Formula	Space group	Functional	Electronic density of states near the Fermi level (within about 0.4 eV) [states/eV per atom]	Spin polarization near the Fermi level [%]	Largest single-site spin moment (m_max) [μB]
AlCoFe2	F-43m, #216	DFT-r2SCAN	0.771	-55.07	2.773